formula	case	theory	remark	energy of the heaped or upright form less the flat-lying form [eV]
3-atom Cu cluster on the bare TiC(100) surface	without surface reaction	DFT-PBEsol	the same calculation in r2SCAN+rVV10 missed its lab check	0.41